DFT results

| Compound | Space group | Functional | Result |
|---|---|---|---|
| orthorhombic Gd$_{2}$MoO$_{6}$ | #68 | r²SCAN+rVV10 | density 7.09 g/cc; atomization energy per atom 6.71 eV per atom |
| hexagonal LaPt$_{3}$Be$_{2}$ | #191 | PBEsol | density 13.42 g/cc; density of states at the Fermi level 0.30 per eV per atom |